Calculations on the reaction GeH4(g) → GeH3* + H* (dissociative adsorption; GeH3 goes to the Ge atom and H to the Si atom) at two neighbouring rebonded atoms at a step's foot (bare Si and bare Ge) on otherwise H-passivated Si(001)-2×1 surface with rebonded SB steps (4.73 nm² cell) with HSE06-D3(BJ)//r2SCAN+rVV10 (remark: not checked against measurements) yield an adsorption energy before reaction (negative if bound) of -0.48 eV and a reaction energy (from the separated reactants to the product) of -2.53 eV. Calculations on substitutional tin on the silicon site (Sn(Si)) in 3C-silicon carbide (neutral) with PBEsol (partly with r2SCAN force constants) + T-matrix and Boltzmann transport (remark: the same calculation in r2SCAN missed its lab check; may not be converged in the phonon mesh; rough, as it's largely extrapolated to long waves; from a small supercell, whose images affect the defect strongly) yield a lattice thermal conductivity at 300 K (1e21 defects/cm³) of 65.5 W/(m K). With r2SCAN+rVV10, we obtain for polar orthorhombic (Pca21) ZrO2 with Y on 6.25% of the cation sites, compensating vacancies on 1.56% of the O sites and uncompensated vacancies on 1.56% of the O sites (stress-free, one quasi-random Zr30Y2O62 cell) an effective coordination number of Y of 6.4, a mean bond length of Y of 2.259 Å, an effective coordination number of Zr of 6.5, a mean bond length of Zr of 2.143 Å, an effective coordination number of O of 3.4 and a mean bond length of O of 2.147 Å. With ωB97X-D3(BJ), we obtain for the gas-phase oxidative addition Rh(acac)(cod) + H2 → RhH2(acac)(cod) (acac: acetylacetonate, cod: 1,5-cyclooctadiene) a Hirshfeld charge on the Rh in the first reactant of 0.34 e, a H-H distance (reacting bond in the second reactant) of 0.76 Å and a H-H Mayer bond order (reacting bond in the second reactant) of 1.00. Calculations on a Zn atom (bonded to 3 O at 1.88 to 1.94 Å) in a-InGaZnO₄ obtained at a quenching rate of 270 K ps⁻¹ (defect-free, quenched sample 6) with HSE06 on r2SCAN geometries (remark: such values missed their lab check; a learned potential made the glass) yield a quadrupole coupling C_Q of ⁶⁷Zn of 49.3 MHz. With r2SCAN+rVV10, we obtain for one Y atom on free-standing graphene with a trivacancy (remark: not checked against measurements; leaving the opening costs more) a barrier to pass through the sheet from where it lands of 0.68 eV. With ωB97M-V//ωB97X-D3(BJ), we obtain for gaseous RuEt(CO)2 (name: dicarbonyl(ethyl)ruthenium) a Ru 4d share of the orbital emptied by vertical ionization of 84 %, a O 2p share of the orbital emptied by vertical ionization of 7 %, a C 2p share of the orbital emptied by vertical ionization of 6 % and a root-mean-square radius of the orbital emptied by vertical ionization of 1.4 Å. Calculations on substitutional magnesium on the boron site (Mg(B)) in zincblende boron nitride (charge +1, 2 unpaired electrons, no free-carrier scattering, 1e20 defects/cm³) with HSE06 (partly with r2SCAN force constants) + T-matrix and Boltzmann transport (remark: the same calculation in r2SCAN missed its lab check on dopants that give free carriers; the defect's scattering is probably a little low; leaves out scattering by the defect's spin or reorientation; rough, as its spin state depends on the k-points) yield a reduction of the lattice thermal conductivity at 300 K of 58 % and an added thermal resistivity at 300 K of 1.5 m K/kW. With transition-state theory on r2SCAN+rVV10, we obtain for SiH4 adsorbed on dried amorphous SiO₂ with 1.4 × 10¹⁴ free OH/cm² and strained, exposed surface Si (1.45 nm² cell) (remark: not checked against measurements; one patch of a glass that a learned potential made; the slab has a lower form) a Arrhenius activation energy of molecular desorption (250 °C) of 0.20 eV, a log10 of the prefactor of molecular desorption in s⁻¹ (250 °C) of 13.9, a log10 of the rate constant of molecular desorption in s⁻¹ (150 °C) of 11.6, a log10 of the rate constant of molecular desorption in s⁻¹ (250 °C) of 12.1, a log10 of the rate constant of molecular desorption in s⁻¹ (350 °C) of 12.3 and a log10 of the rate constant of molecular desorption in s⁻¹ (450 °C) of 12.5. With vdW-DF2, we obtain for SOCl₂ on clean Cu(111) (coverage 1.14 per nm², reacted: split into SO (on Cu) and 2 × Cl (on Cu), 2 S-Cl bonds opened) (remark: the same calculation in r2SCAN+rVV10 missed its lab check) a reactive adsorption energy from the gas (negative if exothermic) of -2.98 eV. With rev-vdW-DF2, we obtain for adsorbed Al(CH₃CH(CH₂)CH₃)F on IrAl(110) with mixed Al/Ir termination a shortest bond from adsorbate Al to surface Ir of 2.55 Å, a shortest bond from adsorbate Al to surface Al of 2.72 Å, a shortest bond from adsorbate F to surface Al of 1.92 Å, a Al-C bond length within the adsorbate of 1.97 Å, a longest C-C bond length within the adsorbate of 1.54 Å and a Al-F bond length within the adsorbate of 1.83 Å. With GGA-PBEsol, we obtain for ZrO₂ (monoclinic, P21/c) (clamped to the polar phase's (111) plane at +3% biaxial strain, in its own lowest orientation) (remark: not checked against measurements) an energy relative to the polar Pca21 film of -54.2 meV per formula unit. Calculations on Mo on Pt's site at the top of the slip by 1/6[11-2] on (111) in Pt [Fm-3m] with RPBE on r2SCAN geometries (remark: not checked against measurements; the reference site may not be converged) yield a segregation energy (on the site nearest the fault plane, negative if bound) of -0.028 eV and a segregation energy (on the lowest site near the fault, negative if bound) of -0.042 eV. Calculations on the reaction [C2F3O2]* + MoO2Cl2 → Cl* + [C2F3O2]MoO2Cl* at a full inhibitor layer of CF3COOH (bound by CF3COOH + OH* → C2O2F3* + H2O; 3.6 per nm²) on amorphous Al2O3 with 7.2 OH per nm² (1.11 nm² cell, gas at 10 Pa) with transition-state theory on ωB97M-V//r2SCAN+rVV10 (remark: not checked against measurements; a chelated product may be lower; one patch of a glass that a learned potential made; other bonds change too; the product can fall back, so it assumes a further step that takes 1 s; the slab has a lower form; with estimated vibrations) yield a log10 of the net rate per site in s⁻¹, ignoring competing reactions (250 °C) of -15.9, a log10 of the net rate per site in s⁻¹, ignoring competing reactions (400 °C) of -15.4 and a log10 of the net rate per site in s⁻¹, ignoring competing reactions (550 °C) of -15.1. Calculations on the 65°-misoriented asymmetric (1̄ 1 8̄)/(7 1 2) grain boundary in C11b-phase MoSi₂ with r²SCAN (remark: not checked against measurements) yield a grain boundary energy of 2.24 J/m². With r²SCAN, we obtain for S at the coincidence-site-lattice (CSL) interface of Cu(111) and trigonal Ta₂N(0001) with Ta termination (substituting on the most open Cu site, one solute atom per 0.72 nm², matched at 13:9 surface cells, rotated by 13.9°, Ta2N strained by -1.2% and -1.2%) (remark: not checked against measurements; an idealized interface, with no sites tried inside the Ta2N) a segregation energy from a substitutional site in bulk Cu (negative if bound) of -0.50 eV.